First-principles data

[HSE06 ΔSCF on r2SCAN+rVV10 geometries] amorphous SiO2 surface at a coverage of 4.1 OH per nm², C atom (bonded to 3 H and N; one of 4 alike) of intact adsorbed Hf(NEtMe)4, coverage 0.69 per nm² (remark: its lab check passed, but had no case like this; one small patch, and a learned potential made the glass; the surface is metastable, as it has a lower form; at best metastable, as a reacted form is lower): core-level C 1s binding energy (from the vacuum level of the adsorbate-free surface, calibrated to one measured line) = 290.88 eV
[PBEsol ΔSCF on r2SCAN+rVV10 geometries] hydroxylated monoclinic HfO2 (-111) facet with 2.3 terminal OH and 2.3 μ-OH groups per nm², C atom (in C4H12HfN2; bonded to 3 H and N; one of 4 alike) of the adsorbed product of the step O-H* + O-Hf(NMe2)3* → (O)2Hf(NMe2)2* + HNMe2 (earlier: Hf(NMe2)4 binds at O-H and loses NMe2 as HNMe2), coverage 0.76 per nm² (remark: its lab check passed, but had no case like this; the product may have lower forms): core-level C 1s binding energy (from the vacuum level of the adsorbate-free surface, calibrated to one measured line) = 290.42 eV